| crystal | space group | system | theory | result |
|---|---|---|---|---|
| Pt2Sn | I4/mmm | (100) surface, 7.8 Å film | r2SCAN | mean density of states in a window of roughly ±0.2 eV centred on E_F 0.545 states/eV per atom |
| VW2GeSi5 | Fmm2 | (010) surface, 13.6 Å film | r2SCAN | mean density of states in a window of roughly ±0.2 eV centred on E_F 0.503 states/eV per atom |
| Nb2W6Mo3(110) slab | C2/m | film thickness 13.2 Å | r2SCAN | mean density of states in a window of roughly ±0.2 eV centred on E_F 0.609 states/eV per atom |
| FePt2Au | - | slab cut parallel to the (11-20) plane, ~8 Å thick | PBEsol | mean density of states in a window of roughly ±0.2 eV centred on E_F 0.746 states/eV per atom; spin polarization near E_F -39.26 %; largest on-site spin moment 3.131 μ_B |
| WMo2Si6(001) slab | Fmmm | film thickness 20.3 Å | r2SCAN+SOC | mean density of states in a window of roughly ±0.2 eV centred on E_F 0.238 states/eV per atom |
| V4NiGa | Cmmm | - | HSE12 | mean density of states in a window of roughly ±0.2 eV centred on E_F 0.458 states/eV per atom |
| AuAg6Zn2 | - | slab cut parallel to the (110) plane, thickness ≈ 11 Å, indices referred to the ordered cell, Pd substituted for the outermost Ag | r2SCAN | mean density of states in a window of roughly ±0.2 eV centred on E_F 0.268 states/eV per atom |
| MoRuNi(010) slab | P21/m | film thickness 6.3 Å | r2SCAN | mean density of states in a window of roughly ±0.2 eV centred on E_F 1.229 states/eV per atom |